| compound | space group | method | E_form [eV per atom] |
|---|---|---|---|
| Pd3Sb | Cmcm | r2SCAN meta-GGA | -0.4 |
| monoclinic Pb₂KO₄ | #10 | r2SCAN meta-GGA | -1.1 |
| orthorhombic Co₂La₂O₅ | #46 | HSE06 hybrid DFT | -2.6 |
| monoclinic Fe₅O₇F | #8 | r2SCAN+U | -1.7 |
| Na2AgPb | Cmcm | r2SCAN meta-GGA | -0.1 |
| orthorhombic GaCdAgSe₃ | #20 | r2SCAN meta-GGA | -0.6 |
| LiInTiO4 | Imma | r2SCAN meta-GGA | -2.5 |
| trigonal Cr₃SeBr₇ | #156 | r2SCAN+rVV10 | -1.0 |